Sm3SbO3 in C2/m, No. 12 was studied in the free ion's multiplets, where its free-ion μ_eff of the f ion at 300 K equals 1.6 μ_B.